- InAl4P3As2 (space group Imm2), -3.6% biaxial strain in the (001) plane: DFT-HSE06 (remark: without LO-TO splitting) highest-frequency Γ mode without LO–TO splitting 472 cm⁻¹
- VMoF6 (space group R-3), +2.25% uniaxial strain along [11-20], other dimensions held: HISS (remark: without LO-TO splitting) highest-frequency Γ mode without LO–TO splitting 660 cm⁻¹